Calculated properties

PtS (platinum(II) sulfide) (P4_2/mmc)
functional: r2SCAN+rVV10
calculated electronic band gap: 0.81 eV
experiment: band gap = 0.64 eV (thermal gap)

Cu3Ge2Sb5 (I-4m2)
functional: r2SCAN+rVV10
calculated electronic band gap: 0.00 eV

CaSeO4 (calcium selenate) (Cmcm)
functional: DFT (r2SCAN)
calculated electronic band gap: 4.61 eV

Cu3NiO5 (copper nickel oxide) (P-1)
functional: r2SCAN+U
calculated electronic band gap: 0.25 eV

AgAuRu2Se5 (Pca21)
functional: r2SCAN+rVV10
calculated electronic band gap: 0.00 eV

Cs2MgGe4 (cesium magnesium germanide) (Imm2)
functional: hybrid DFT (HSE06)
calculated electronic band gap: 1.72 eV

NbWCo2 (Cmmm)
functional: DFT (r2SCAN)
calculated electronic band gap: 0.00 eV

Cs2TlGaO4 (cesium thallium gallium oxide) (I-4)
functional: DFT (r2SCAN)
calculated electronic band gap: 1.95 eV

Na3Si3N5 (Cm)
functional: GW (G0W0 from r2SCAN)
calculated electronic band gap: 4.56 eV

Mn3Al2Si3O12 (Ia-3d)
functional: r2SCAN+U
calculated electronic band gap: 4.39 eV

Cs2ErInBr6 (cesium erbium indium bromide) (P2_1/c)
functional: hybrid DFT (HSE06)
remark: 4f levels left out
calculated electronic band gap: 3.78 eV

MnGe2O6 (P4_2/mnm)
functional: DFT (r2SCAN)
calculated electronic band gap: 1.73 eV

TaSiO4 (P1)
functional: DFT (r2SCAN)
calculated electronic band gap: 0.87 eV

K8Pb2O7(O2) (P1)
functional: hybrid DFT (HSE06)
calculated electronic band gap: 2.68 eV

MgB4O7 (Pmn21)
functional: hybrid DFT (HSE06)
calculated electronic band gap: 7.16 eV

Y3FeC4 (Immm)
functional: DFT (r2SCAN)
calculated electronic band gap: 0.00 eV

MoSe (molybdenum selenide) (C2/m)
functional: r2SCAN+rVV10
calculated electronic band gap: 0.00 eV

Ca2AuRuO6 (calcium gold ruthenium oxide) (Imma)
functional: LAK
calculated electronic band gap: 0.36 eV

Cs12Ag2S5 (cesium silver sulfide) (I4/mmm)
functional: hybrid DFT (HSE06)
calculated electronic band gap: 1.51 eV

Fe2GaO4 (iron gallium oxide) (P4_122)
functional: hybrid DFT (HSE06)
calculated electronic band gap: 1.76 eV

Mg2Sc2O5 (magnesium scandium oxide) (P2/m)
functional: DFT (r2SCAN)
calculated electronic band gap: 4.36 eV

AgSbSe2 (silver antimony selenide) (R-3m)
functional: hybrid DFT (HSE06)
calculated electronic band gap: 0.22 eV
experiment: AgSbSe2 (Fm-3m): band gap = 0.58 eV (298 K)

CuGaO3 (copper gallium oxide) (Ibca)
functional: DFT (r2SCAN)
calculated electronic band gap: 0.75 eV

InMo3S3 (indium molybdenum sulfide) (P6_3/m)
functional: r2SCAN+rVV10
calculated electronic band gap: 0.00 eV